First-principles data

r2SCAN run on Hf2Au6Ga in C2/m finished: shortest Au–Ga bond length = 2.83 Å, shortest Hf–Au bond length = 2.85 Å
r2SCAN+rVV10 run on 6H-CdI2 in P-3m1, no. 164 finished: shortest Cd–I bond length = 2.99 Å
r2SCAN run on Al2Zn2S5 in P21, no. 4 finished: shortest Al–S bond length = 2.23 Å, shortest Zn–S bond length = 2.28 Å
r2SCAN run on Bi2Pd5Se2 in C2/m, no. 12 finished: shortest Pd–Se bond length = 2.44 Å, nearest-neighbour Pd–Pd distance = 2.74 Å, shortest Pd–Bi bond length = 2.75 Å